Relaxed structures from a DFT study of these cases:
- HfCl4 adsorbed on a full inhibitor layer of trimethoxy(propyl)silane (bound by Si(nPr)(OMe)3 → SiC6H15O3* + ½ H2; 1.4 per nm²) on bare Co(0001)
- the reaction HfCl4 → HfCl3* + Cl* at a full inhibitor layer of trimethoxy(propyl)silane (bound by Si(nPr)(OMe)3 → SiC6H15O3* + ½ H2; 1.4 per nm²) on bare Co(0001)
- HfCl4 adsorbed on a full inhibitor layer of trimethoxy(propyl)silane (bound by Si(nPr)(OMe)3 → SiC6H15O3* + ½ H2; 1.4 per nm²), less one molecule per cell, on bare Co(0001)
- the reaction [C3H9O3Si]* + HfCl4 → Cl* + [C3H9O3Si]HfCl3* at a full inhibitor layer of trimethoxy(propyl)silane (bound by Si(nPr)(OMe)3 → SiC6H15O3* + ½ H2; 1.4 per nm²), less one molecule per cell, on bare Co(0001)
- the reaction HfCl4 → HfCl3* + Cl* at a full inhibitor layer of trimethoxy(propyl)silane (bound by Si(nPr)(OMe)3 → SiC6H15O3* + ½ H2; 1.4 per nm²), less one molecule per cell, on bare Co(0001)

They can include metastable forms and reference structures, such as a clean host or a free molecule. Learned potentials proposed many of the starting structures, and made any amorphous part.

A slab (C12Cl4Co112H30HfO6Si2, net moment 198.9 μB), relaxed in r2SCAN+rVV10 with the first 56 atoms held:
167
Lattice="13.0347 0 0 -6.5174 11.2884 0 0 0 25" pbc="T T F"
Co 3.724 0.537 6
Co 10.242 0.537 6
Co -0.466 1.344 6
Co 6.052 1.344 6
Co 1.862 2.15 6
Co 8.38 2.15 6
Co 4.19 2.957 6
Co 10.707 2.957 6
Co 0 3.763 6
Co 6.517 3.763 6
Co 2.328 4.569 6
Co 8.845 4.569 6
Co -1.862 5.375 6
Co 4.655 5.375 6
Co 0.465 6.182 6
Co 6.983 6.182 6
Co -3.724 6.988 6
Co 2.793 6.988 6
Co -1.397 7.794 6
Co 5.121 7.794 6
Co 0.931 8.601 6
Co 7.448 8.601 6
Co -3.259 9.407 6
Co 3.259 9.407 6
Co -0.931 10.213 6
Co 5.586 10.213 6
Co -5.121 11.02 6
Co 1.397 11.02 6
Co 5.121 0.269 8.001
Co 11.638 0.269 8.001
Co 0.931 1.075 8.001
Co 7.448 1.075 8.001
Co 3.259 1.881 8.001
Co 9.776 1.881 8.001
Co -0.931 2.688 8.001
Co 5.586 2.688 8.001
Co 1.397 3.494 8.001
Co 7.914 3.494 8.001
Co 3.724 4.3 8.001
Co 10.242 4.3 8.001
Co -0.465 5.107 8.001
Co 6.052 5.107 8.001
Co 1.862 5.913 8.001
Co 8.38 5.913 8.001
Co -2.328 6.719 8.001
Co 4.19 6.719 8.001
Co 0 7.526 8.001
Co 6.517 7.526 8.001
Co -4.19 8.332 8.001
Co 2.328 8.332 8.001
Co -1.862 9.138 8.001
Co 4.655 9.138 8.001
Co 0.466 9.945 8.001
Co 6.983 9.945 8.001
Co -3.724 10.751 8.001
Co 2.793 10.751 8.001
Co 3.736 0.567 10.045
Co 10.253 0.556 10.022
Co -0.462 1.369 10.033
Co 0.017 3.772 10.048
Co 0.493 6.184 10.049
Co 0.94 8.603 10.045
Co -3.252 9.375 10.009
Co 3.264 9.393 10.035
Co -0.945 10.223 10.042
Co 5.6 10.212 10.048
Co -5.151 11.032 10.019
Co 1.398 11.021 10.019
Co 6.047 1.341 10.056
Co 1.879 2.165 10.071
Co 8.391 2.167 10.065
Co 4.179 2.983 10.062
Co 10.7 2.988 10.087
Co 6.536 3.761 10.059
Co 2.319 4.594 10.087
Co 8.856 4.557 10.143
Co -1.876 5.376 10.087
Co 4.656 5.399 10.071
Co 7.016 6.186 10.058
Co -3.716 6.993 10.101
Co 2.801 6.99 10.142
Co -1.386 7.777 10.056
Co 5.128 7.778 10.065
Co 7.463 8.622 10.099
Co -3.742 10.724 11.839
Co 11.669 0.269 11.928
Co 7.446 1.053 11.923
Co -0.912 2.708 11.949
Co 5.575 2.689 11.939
Co -0.455 5.106 11.94
Co 6.059 5.106 11.941
Co -0.002 7.525 11.938
Co 4.665 9.162 11.934
Co 0.431 9.972 11.93
Co 2.804 10.762 11.888
Co 0.941 1.06 11.963
Co 3.269 1.848 12.044
Co 9.807 1.834 11.989
Co 3.72 4.305 11.988
Co 8.398 5.927 12.035
Co 6.53 7.514 11.967
Co 2.304 8.409 12.023
Co -1.87 9.161 11.956
Co 5.102 0.275 12.053
Co 7.88 3.449 12.079
Co 1.405 3.47 12.061
Co -2.312 6.73 12.088
Co 4.221 6.752 12.101
Co -4.159 8.376 12.076
Co 6.987 9.957 12.085
Co 1.811 5.953 12.217
Co 10.299 4.308 12.272
C 2.288 4.589 13.481
C -3.218 5.679 13.541
H 3.367 4.503 13.821
H 8.73 5.787 13.864
O 10.122 1.625 14.067
Si 2.261 6.965 14.139
H 0.823 10.214 14.096
H 1.068 2.94 14.178
O 8.05 3.274 14.237
Si 9.733 3.272 14.154
O 2.202 8.672 14.225
Cl 7.715 8.79 14.187
Hf -3.752 10.832 14.223
Cl 4.392 1.464 14.261
H -1.939 7.253 14.294
O 3.916 6.75 14.364
C 1.431 3.923 14.552
H 3.305 10.956 14.595
H 0.531 4.519 14.699
C -2.369 6.296 14.658
H 0.156 8.671 14.685
C 1.028 9.325 14.712
H -1.496 5.661 14.829
C 9.592 0.663 14.983
H 7.096 4.943 15.03
H 4.743 8.557 14.999
H 8.509 0.781 15.077
H 6.22 3.4 15.141
C 7.201 3.869 15.218
H 5.737 7.101 15.215
C 4.724 7.498 15.27
Cl 0.992 0.626 15.379
O 1.381 6.557 15.466
Cl -2.214 9.693 15.636
H -1.005 2.686 15.661
O 10.149 3.599 15.712
H 1.193 9.664 15.739
H 2.922 2.938 15.79
H -3.91 7.293 15.815
C 2.144 3.694 15.882
H 10.066 0.794 15.959
C -3.107 6.574 15.964
H 7.619 3.712 16.214
H 2.602 4.622 16.223
C -1.627 3.32 16.3
H 4.349 7.386 16.291
H 9.513 5.651 16.365
H -1.093 4.255 16.498
H 1.439 3.351 16.642
H -2.424 7 16.701
C 1.399 7.116 16.766
H 2.135 7.92 16.868
H 0.412 7.521 17.002
H 11.246 2.805 17.25
H 1.639 6.331 17.488

A slab (C12Cl4Co112H30HfO6Si2, net moment 199.3 μB), relaxed in r2SCAN+rVV10 with the first 56 atoms held:
167
Lattice="13.0347 0 0 -6.5174 11.2884 0 0 0 25" pbc="T T F"
Co 3.724 0.537 6
Co 10.242 0.537 6
Co -0.466 1.344 6
Co 6.052 1.344 6
Co 1.862 2.15 6
Co 8.38 2.15 6
Co 4.19 2.957 6
Co 10.707 2.957 6
Co 0 3.763 6
Co 6.517 3.763 6
Co 2.328 4.569 6
Co 8.845 4.569 6
Co -1.862 5.375 6
Co 4.655 5.375 6
Co 0.465 6.182 6
Co 6.983 6.182 6
Co -3.724 6.988 6
Co 2.793 6.988 6
Co -1.397 7.794 6
Co 5.121 7.794 6
Co 0.931 8.601 6
Co 7.448 8.601 6
Co -3.259 9.407 6
Co 3.259 9.407 6
Co -0.931 10.213 6
Co 5.586 10.213 6
Co -5.121 11.02 6
Co 1.397 11.02 6
Co 5.121 0.269 8.001
Co 11.638 0.269 8.001
Co 0.931 1.075 8.001
Co 7.448 1.075 8.001
Co 3.259 1.881 8.001
Co 9.776 1.881 8.001
Co -0.931 2.688 8.001
Co 5.586 2.688 8.001
Co 1.397 3.494 8.001
Co 7.914 3.494 8.001
Co 3.724 4.3 8.001
Co 10.242 4.3 8.001
Co -0.465 5.107 8.001
Co 6.052 5.107 8.001
Co 1.862 5.913 8.001
Co 8.38 5.913 8.001
Co -2.328 6.719 8.001
Co 4.19 6.719 8.001
Co 0 7.526 8.001
Co 6.517 7.526 8.001
Co -4.19 8.332 8.001
Co 2.328 8.332 8.001
Co -1.862 9.138 8.001
Co 4.655 9.138 8.001
Co 0.466 9.945 8.001
Co 6.983 9.945 8.001
Co -3.724 10.751 8.001
Co 2.793 10.751 8.001
Co 3.75 0.549 10.048
Co 6.057 1.328 10.049
Co -0.462 1.35 10.041
Co 4.187 2.967 10.033
Co 0.013 3.776 10.031
Co 4.652 5.382 10.031
Co 6.988 6.193 10.028
Co 2.801 6.976 10.045
Co 0.935 8.604 10.018
Co -5.145 11.036 10.01
Co 10.226 0.559 10.098
Co 1.866 2.156 10.07
Co 8.401 2.172 10.099
Co 10.701 2.967 10.086
Co 6.542 3.761 10.054
Co 2.323 4.569 10.078
Co 8.86 4.561 10.094
Co -1.859 5.372 10.061
Co 0.482 6.183 10.061
Co -3.723 7.009 10.071
Co -1.391 7.799 10.074
Co 5.117 7.815 10.079
Co 7.471 8.615 10.077
Co -3.238 9.386 10.068
Co 3.279 9.425 10.102
Co -0.946 10.22 10.091
Co 5.573 10.203 10.076
Co 1.419 11.012 10.058
Co 7.455 1.071 11.931
Co -0.89 2.701 11.927
Co 5.585 2.687 11.912
Co 6.037 5.129 11.925
Co 8.368 5.922 11.942
Co 0.464 9.93 11.941
Co -3.766 10.761 11.88
Co 11.655 0.279 11.953
Co 0.945 1.079 12.003
Co 3.241 1.862 11.97
Co 3.773 4.296 11.989
Co -0.441 5.109 11.957
Co -2.342 6.714 11.972
Co 4.178 6.733 11.964
Co 0.027 7.518 11.951
Co 6.524 7.518 11.953
Co 2.294 8.297 11.951
Co 6.989 9.972 11.967
Co 5.108 0.299 12.073
Co 9.827 1.926 12.098
Co 1.396 3.488 12.078
Co 7.884 3.511 12.07
Co 10.274 4.377 12.086
Co 1.902 5.911 12.087
Co -4.213 8.345 12.087
Co -1.841 9.123 12.08
Co 4.675 9.125 12.112
Co 2.788 10.763 12.073
C 2.438 4.484 13.403
H 3.489 3.972 13.597
Si 2.711 8.915 14.029
C -2.68 5.038 14.071
H -0.726 5.988 14.084
O 7.861 3.592 14.172
Hf -3.421 10.452 14.217
O 10.031 2.133 14.277
H -3.275 5.945 14.277
O 4.372 8.718 14.28
O 2.607 10.587 14.321
H 7.715 0.808 14.358
H 5.835 3.787 14.374
Cl 4.762 0.996 14.497
H -0.691 4.298 14.53
Cl -4.746 8.329 14.498
Cl -1.495 8.922 14.533
H 11.252 0.519 14.574
H -0.951 2.084 14.697
Si 9.426 3.609 14.74
C -1.269 5.219 14.665
C 2.054 4.856 14.819
H 1.371 5.709 14.802
C 11.165 1.541 14.938
C 6.73 3.969 14.971
C 1.516 11.245 14.967
H 5.942 9.799 15.079
H 0.666 10.573 15.105
H 6.776 5.033 15.22
O 1.872 8.182 15.239
H 1.499 4.015 15.259
H 3.836 6.005 15.259
C 5.085 9.221 15.419
Cl 1.504 0.369 15.541
C 3.258 5.184 15.696
H 3.911 4.313 15.794
H 8.371 0.342 15.935
H 6.695 3.36 15.875
H 11 1.54 16.017
H 5.44 8.377 16.014
H 4.442 9.86 16.028
C -1.214 5.647 16.13
H -1.858 6.512 16.302
O 9.335 3.464 16.372
H -0.196 5.931 16.406
C 2.014 8.407 16.633
H 2.938 5.479 16.697
H -1.527 4.838 16.791
H 8.916 5.47 16.811
H 2.088 9.473 16.872
H 2.902 7.9 17.021
H 1.13 8.005 17.131
C 8.939 4.482 17.281
H 7.946 4.255 17.675
H 9.646 4.512 18.111

A slab (C12Co112H30O6Si2, net moment 199.9 μB), relaxed in r2SCAN+rVV10 with the first 56 atoms held:
162
Lattice="13.0347 0 0 -6.5174 11.2884 0 0 0 25" pbc="T T F"
Co 3.724 0.537 6
Co 10.242 0.537 6
Co -0.466 1.344 6
Co 6.052 1.344 6
Co 1.862 2.15 6
Co 8.38 2.15 6
Co 4.19 2.957 6
Co 10.707 2.957 6
Co 0 3.763 6
Co 6.517 3.763 6
Co 2.328 4.569 6
Co 8.845 4.569 6
Co -1.862 5.375 6
Co 4.655 5.375 6
Co 0.465 6.182 6
Co 6.983 6.182 6
Co -3.724 6.988 6
Co 2.793 6.988 6
Co -1.397 7.794 6
Co 5.121 7.794 6
Co 0.931 8.601 6
Co 7.448 8.601 6
Co -3.259 9.407 6
Co 3.259 9.407 6
Co -0.931 10.213 6
Co 5.586 10.213 6
Co -5.121 11.02 6
Co 1.397 11.02 6
Co 5.121 0.269 8.001
Co 11.638 0.269 8.001
Co 0.931 1.075 8.001
Co 7.448 1.075 8.001
Co 3.259 1.881 8.001
Co 9.776 1.881 8.001
Co -0.931 2.688 8.001
Co 5.586 2.688 8.001
Co 1.397 3.494 8.001
Co 7.914 3.494 8.001
Co 3.724 4.3 8.001
Co 10.242 4.3 8.001
Co -0.465 5.107 8.001
Co 6.052 5.107 8.001
Co 1.862 5.913 8.001
Co 8.38 5.913 8.001
Co -2.328 6.719 8.001
Co 4.19 6.719 8.001
Co 0 7.526 8.001
Co 6.517 7.526 8.001
Co -4.19 8.332 8.001
Co 2.328 8.332 8.001
Co -1.862 9.138 8.001
Co 4.655 9.138 8.001
Co 0.466 9.945 8.001
Co 6.983 9.945 8.001
Co -3.724 10.751 8.001
Co 2.793 10.751 8.001
Co -0.455 1.345 10.032
Co 6.058 1.339 10.036
Co 4.189 2.965 10.042
Co 0.015 3.776 10.034
Co 4.65 5.387 10.035
Co 6.99 6.199 10.028
Co 0.933 8.598 10.039
Co 7.459 8.612 10.046
Co 3.728 0.544 10.06
Co 10.227 0.556 10.101
Co 1.867 2.165 10.067
Co 8.397 2.168 10.099
Co 10.703 2.965 10.076
Co 6.537 3.765 10.061
Co 2.329 4.57 10.088
Co 8.853 4.562 10.085
Co -1.855 5.385 10.08
Co 0.481 6.185 10.07
Co -3.704 7.001 10.068
Co 2.796 6.984 10.06
Co -1.398 7.785 10.071
Co 5.115 7.819 10.079
Co -3.25 9.42 10.059
Co 3.275 9.424 10.11
Co -0.925 10.21 10.054
Co 5.582 10.209 10.071
Co -5.111 11.029 10.054
Co 1.416 11.01 10.07
Co 11.67 0.274 11.95
Co 7.437 1.072 11.944
Co -0.886 2.693 11.922
Co 5.576 2.669 11.936
Co 6.036 5.135 11.93
Co 8.361 5.948 11.94
Co 5.13 0.258 11.978
Co 0.947 1.083 11.978
Co 3.254 1.858 11.97
Co 3.78 4.298 12.008
Co 10.272 4.358 12.035
Co -0.443 5.103 11.969
Co 4.187 6.74 11.969
Co -0.003 7.526 11.966
Co 6.544 7.53 11.956
Co 2.292 8.311 11.996
Co -4.183 8.362 11.979
Co -1.867 9.123 11.983
Co 0.452 9.92 11.968
Co 7.011 9.955 11.97
Co -3.714 10.758 11.993
Co 9.816 1.932 12.088
Co 1.398 3.491 12.096
Co 7.875 3.523 12.057
Co 1.893 5.921 12.092
Co -2.369 6.703 12.095
Co 4.691 9.131 12.096
Co 2.784 10.774 12.08
C 2.427 4.503 13.42
H 3.46 3.968 13.624
C -2.645 5.249 13.939
Si 2.804 8.964 14.053
O 7.886 3.773 14.15
H -0.463 5.149 14.157
H -3.347 6.071 14.188
O 10.047 2.255 14.292
O 4.478 8.771 14.25
H 7.762 0.811 14.407
H -1.017 7.565 14.397
O 2.692 10.635 14.369
H 11.31 0.692 14.647
H 6.209 2.674 14.646
Si 9.477 3.782 14.607
H -0.93 2.283 14.667
C 2.054 4.944 14.823
C -1.338 5.449 14.754
H 1.436 5.846 14.774
H 6.185 9.766 14.82
H 6.079 4.436 14.863
C 11.205 1.73 14.96
C 6.737 3.572 14.981
C 1.584 11.254 15.015
H 0.75 10.557 15.143
H 3.894 5.994 15.249
C -1.153 6.877 15.243
H 1.43 4.165 15.281
O 2.045 8.245 15.333
C 5.318 9.288 15.282
H -1.303 4.774 15.623
C 3.264 5.224 15.706
H 3.868 4.322 15.84
H -2.035 7.216 15.791
H -0.278 6.972 15.888
H 5.658 8.462 15.912
H 4.785 10.02 15.892
H 8.422 0.348 15.989
H 11.061 1.79 16.041
H 7.043 3.459 16.022
O 9.485 3.788 16.255
H 8.58 5.666 16.446
H 2.954 5.573 16.693
C 2.367 8.48 16.693
H 2.443 9.549 16.918
C 9.189 4.95 17.012
H 3.312 8 16.963
H -2.923 5.45 17.321
H 1.573 8.055 17.31
H 8.636 4.65 17.904

A slab (C12Co112H30O6Si2, net moment 199.2 μB), relaxed in r2SCAN+rVV10 with the first 56 atoms held:
162
Lattice="13.0347 0 0 -6.5174 11.2884 0 0 0 25" pbc="T T F"
Co 3.724 0.537 6
Co 10.242 0.537 6
Co -0.466 1.344 6
Co 6.052 1.344 6
Co 1.862 2.15 6
Co 8.38 2.15 6
Co 4.19 2.957 6
Co 10.707 2.957 6
Co 0 3.763 6
Co 6.517 3.763 6
Co 2.328 4.569 6
Co 8.845 4.569 6
Co -1.862 5.375 6
Co 4.655 5.375 6
Co 0.465 6.182 6
Co 6.983 6.182 6
Co -3.724 6.988 6
Co 2.793 6.988 6
Co -1.397 7.794 6
Co 5.121 7.794 6
Co 0.931 8.601 6
Co 7.448 8.601 6
Co -3.259 9.407 6
Co 3.259 9.407 6
Co -0.931 10.213 6
Co 5.586 10.213 6
Co -5.121 11.02 6
Co 1.397 11.02 6
Co 5.121 0.269 8.001
Co 11.638 0.269 8.001
Co 0.931 1.075 8.001
Co 7.448 1.075 8.001
Co 3.259 1.881 8.001
Co 9.776 1.881 8.001
Co -0.931 2.688 8.001
Co 5.586 2.688 8.001
Co 1.397 3.494 8.001
Co 7.914 3.494 8.001
Co 3.724 4.3 8.001
Co 10.242 4.3 8.001
Co -0.465 5.107 8.001
Co 6.052 5.107 8.001
Co 1.862 5.913 8.001
Co 8.38 5.913 8.001
Co -2.328 6.719 8.001
Co 4.19 6.719 8.001
Co 0 7.526 8.001
Co 6.517 7.526 8.001
Co -4.19 8.332 8.001
Co 2.328 8.332 8.001
Co -1.862 9.138 8.001
Co 4.655 9.138 8.001
Co 0.466 9.945 8.001
Co 6.983 9.945 8.001
Co -3.724 10.751 8.001
Co 2.793 10.751 8.001
Co 3.726 0.546 10.043
Co 10.249 0.565 10.044
Co 6.05 1.346 10.041
Co -0.46 1.355 10.031
Co 4.19 2.973 10.04
Co 7.008 6.185 10.048
Co 7.453 8.612 10.042
Co -3.255 9.415 10.047
Co 3.257 9.398 10.048
Co -0.933 10.215 10.037
Co 5.593 10.217 10.033
Co -5.114 11.027 10.048
Co 1.398 11.025 10.025
Co 1.867 2.172 10.065
Co 8.391 2.168 10.086
Co 10.694 2.985 10.095
Co 0.019 3.765 10.057
Co 6.539 3.764 10.057
Co 2.323 4.585 10.108
Co 8.855 4.562 10.145
Co -1.876 5.377 10.094
Co 4.653 5.394 10.071
Co 0.501 6.178 10.057
Co -3.707 6.994 10.078
Co -1.395 7.781 10.061
Co 5.117 7.781 10.062
Co 0.945 8.602 10.051
Co 2.794 6.989 10.152
Co 11.67 0.266 11.937
Co 7.423 1.049 11.942
Co 0.93 1.054 11.949
Co 5.572 2.672 11.944
Co -0.456 5.1 11.933
Co 6.062 5.103 11.936
Co 0.023 7.517 11.941
Co 6.539 7.544 11.948
Co 4.677 9.167 11.937
Co 0.437 9.966 11.939
Co 2.795 10.766 11.906
Co 5.11 0.273 11.975
Co 3.265 1.845 11.958
Co 9.787 1.837 12.049
Co -0.943 2.704 11.953
Co 3.745 4.256 12
Co 8.376 5.975 12.022
Co -4.191 8.388 11.971
Co 2.315 8.405 12.05
Co -1.857 9.169 11.955
Co 6.993 9.948 11.977
Co -3.723 10.757 11.98
Co 1.393 3.454 12.103
Co 7.865 3.469 12.077
Co 4.238 6.736 12.081
Co -2.299 6.752 12.108
Co 10.267 4.311 12.287
Co 1.835 5.927 12.26
C 2.367 4.534 13.5
C -3.302 5.723 13.503
H 0.701 3.134 13.805
H 3.428 4.453 13.877
H 8.667 5.796 13.88
H -1.617 7.071 13.853
O 9.732 1.614 14.22
Si 9.664 3.311 14.172
Si 2.423 6.875 14.176
O 2.329 8.571 14.198
O 7.995 3.54 14.319
O 4.098 6.682 14.319
C 1.483 3.712 14.417
C -2.419 6.512 14.448
H 11.713 1.096 14.635
H 2.796 2.011 14.65
H 7.153 1.675 14.724
H -3.687 8.251 14.669
H 4.894 8.564 14.734
H 0.358 9.082 14.661
H 1.559 10.39 14.72
H 3.988 11.088 14.751
C 1.387 9.335 14.947
C 10.691 0.857 14.954
H 6.125 3.096 15.01
H 0.831 4.37 15
H -1.799 5.831 15.039
H 5.957 7.167 15.009
C 7.141 2.703 15.098
C 4.933 7.534 15.101
C 2.211 2.69 15.277
C -3.143 7.541 15.302
O 10.367 3.659 15.629
O 1.729 6.55 15.641
H 1.503 2.088 15.852
H -2.438 8.11 15.913
H 10.587 1.064 16.021
H 2.894 3.179 15.975
H -3.865 7.061 15.966
H 1.524 9.147 16.014
H 7.454 2.713 16.146
H 4.622 7.51 16.15
H 8.815 4.768 16.468
H 3.277 5.429 16.475
C 9.763 4.291 16.737
C 2.319 5.89 16.74
H -2.598 5.057 17.13
H 1.648 5.107 17.102
H 9.572 3.558 17.527
H 2.49 6.603 17.553

A slab (C12Cl4Co112H30HfO6Si2, net moment 198.8 μB), relaxed in r2SCAN+rVV10 with the first 56 atoms held:
167
Lattice="13.0347 0 0 -6.5174 11.2884 0 0 0 25" pbc="T T F"
Co 3.724 0.537 6
Co 10.242 0.537 6
Co -0.466 1.344 6
Co 6.052 1.344 6
Co 1.862 2.15 6
Co 8.38 2.15 6
Co 4.19 2.957 6
Co 10.707 2.957 6
Co 0 3.763 6
Co 6.517 3.763 6
Co 2.328 4.569 6
Co 8.845 4.569 6
Co -1.862 5.375 6
Co 4.655 5.375 6
Co 0.465 6.182 6
Co 6.983 6.182 6
Co -3.724 6.988 6
Co 2.793 6.988 6
Co -1.397 7.794 6
Co 5.121 7.794 6
Co 0.931 8.601 6
Co 7.448 8.601 6
Co -3.259 9.407 6
Co 3.259 9.407 6
Co -0.931 10.213 6
Co 5.586 10.213 6
Co -5.121 11.02 6
Co 1.397 11.02 6
Co 5.121 0.269 8.001
Co 11.638 0.269 8.001
Co 0.931 1.075 8.001
Co 7.448 1.075 8.001
Co 3.259 1.881 8.001
Co 9.776 1.881 8.001
Co -0.931 2.688 8.001
Co 5.586 2.688 8.001
Co 1.397 3.494 8.001
Co 7.914 3.494 8.001
Co 3.724 4.3 8.001
Co 10.242 4.3 8.001
Co -0.465 5.107 8.001
Co 6.052 5.107 8.001
Co 1.862 5.913 8.001
Co 8.38 5.913 8.001
Co -2.328 6.719 8.001
Co 4.19 6.719 8.001
Co 0 7.526 8.001
Co 6.517 7.526 8.001
Co -4.19 8.332 8.001
Co 2.328 8.332 8.001
Co -1.862 9.138 8.001
Co 4.655 9.138 8.001
Co 0.466 9.945 8.001
Co 6.983 9.945 8.001
Co -3.724 10.751 8.001
Co 2.793 10.751 8.001
Co 3.741 0.543 10.039
Co 10.258 0.561 10.028
Co 4.191 2.991 10.025
Co 0.018 3.779 10.04
Co 0.5 6.189 10.047
Co 0.941 8.615 10.045
Co -3.266 9.38 10.019
Co 3.264 9.397 10.041
Co -0.945 10.228 10.046
Co 5.602 10.207 10.042
Co 1.401 11.03 10.016
Co 6.039 1.341 10.066
Co -0.439 1.36 10.061
Co 1.85 2.155 10.07
Co 8.395 2.168 10.07
Co 10.704 2.982 10.075
Co 6.538 3.759 10.061
Co 2.325 4.593 10.096
Co 8.856 4.557 10.118
Co -1.871 5.386 10.085
Co 4.655 5.394 10.059
Co 7.009 6.19 10.055
Co -3.708 6.996 10.094
Co 2.782 7 10.114
Co -1.389 7.782 10.056
Co 5.132 7.781 10.06
Co 7.457 8.61 10.102
Co -5.135 11.044 10.068
Co 11.66 0.265 11.92
Co 7.456 1.067 11.921
Co 3.246 1.884 11.931
Co -0.91 2.72 11.933
Co -0.432 5.1 11.923
Co 6.051 5.109 11.933
Co 0.013 7.531 11.927
Co -1.874 9.174 11.948
Co 4.648 9.154 11.932
Co 0.435 9.98 11.92
Co -3.698 10.716 11.909
Co 2.8 10.771 11.894
Co 9.811 1.851 12.011
Co 5.555 2.687 11.95
Co 3.739 4.286 12.006
Co 8.414 5.925 11.99
Co 4.189 6.741 12.012
Co 6.498 7.483 12.017
Co 2.309 8.411 12.044
Co 5.111 0.303 12.097
Co 0.949 1.048 12.122
Co 1.421 3.478 12.074
Co 7.87 3.469 12.068
Co -2.292 6.75 12.118
Co -4.165 8.368 12.071
Co 6.977 9.95 12.052
Co 10.29 4.305 12.2
Co 1.835 5.964 12.246
C 2.342 4.59 13.476
C -3.176 5.623 13.542
H 3.433 4.593 13.798
H -1.634 7.161 13.838
Cl 7.359 8.467 13.924
H 8.842 5.807 13.969
O 10.103 1.789 14.102
H 0.889 10.377 14.135
Hf 2.948 0.272 14.151
H 0.87 3.157 14.166
O 8.008 3.399 14.234
Si 9.688 3.429 14.165
Si 2.158 7.029 14.189
O 2.136 8.737 14.224
C -2.146 6.31 14.42
Cl 5.294 1.071 14.452
Cl 0.571 0.717 14.579
C 1.561 3.912 14.592
H -1.3 5.646 14.612
H 3.35 11.123 14.665
H 6.965 5.125 14.754
O 3.677 6.732 14.805
H 0.117 8.901 14.776
C 1.041 9.483 14.755
C 9.611 0.828 15.041
H 0.895 4.642 15.05
H 4.636 8.567 15.028
H 8.526 0.918 15.145
C 7.152 4.113 15.131
H 3.165 2.577 15.188
H 6.204 3.578 15.181
O 1.014 6.69 15.342
H -3.518 7.586 15.492
C 2.443 3.272 15.646
C 4.411 7.661 15.596
H -1.1 2.794 15.737
O 10.099 3.795 15.721
C -2.682 6.922 15.7
H 1.284 9.815 15.769
H 5.35 7.187 15.882
H 10.089 0.987 16.01
H 3.063 4.029 16.137
H 7.613 4.163 16.118
Cl -3.299 10.197 16.076
H -1.912 7.508 16.206
C -1.69 3.503 16.327
H 1.868 2.735 16.401
H -3.022 6.126 16.364
H -1.11 4.423 16.453
H 3.859 7.939 16.499
C 1.224 6.82 16.738
H 1.411 7.861 17.025
H 2.07 6.21 17.07
H 11.164 3.071 17.315
H 0.322 6.482 17.252
